Calculated properties

Task: estimate the LAK result for MoCoCdAl<sub>9</sub> (space group P-6m2) (remark: doubtful: the average over energy may be far from the value at the Fermi level itself, and can even change the other way).
Answer: density of states within about 0.4 eV of the Fermi level 0.416 states/eV per atom